Computed values

According to optB88-vdW on rev-vdW-DF2 geometries, an ordered monolayer of the thiol C6HF5S (R-SH → RS* + ½ H2, R = pentafluorophenyl) on bare Ni(111) (3.21 molecules per nm², 2 per cell) (remark: not checked against measurements; uncertain by about 0.2 μB) has a ΔM_spin of the FM slab upon adsorption of -0.7 μB per molecule. At the BEEF-vdW on rev-vdW-DF2 geometries level, an ordered monolayer of the carboxylic acid C13H10O2 (R-COOH → RCOO* + ½ H2, R = biphenyl-4-yl) on clean cobalt (0001) surface (1-molecule cell, 3.17 molecules/nm²) (remark: not checked against measurements; uncertain by about 0.2 μB) shows a ΔM_spin of the FM slab upon adsorption of 0.0 μB per molecule.